DFT results

lone Si ad-atom on Mo(211) | RPBE (remark: not checked against measurements) | E<sub>b</sub> of the adatom relative to the free atom (negative = bound): -5.596 eV
single Mn atom adsorbed on Cu(110) at a biaxial strain of −1.5% | r2SCAN+rVV10 (remark: this method missed its lab check on metal adatoms) | E<sub>b</sub> of the adatom relative to the free atom (negative = bound): -3.044 eV
lone Zr ad-atom on Ru(0001) | RPBE (remark: the same calculation in r2SCAN+rVV10 missed its lab check on metal adatoms) | E<sub>b</sub> of the adatom relative to the free atom (negative = bound): -6.591 eV
isolated Ti_ad on W(110) (biaxial tension, ε = 1.5%) | r2SCAN+rVV10 (remark: this method missed its lab check on metal adatoms) | E<sub>b</sub> of the adatom relative to the free atom (negative = bound): -5.260 eV